Calculated properties

r2SCAN run on Mo3Si5C8 (#156) finished: average DOS within approximately ±0.4 eV of the Fermi level = 0.333 states/eV per atom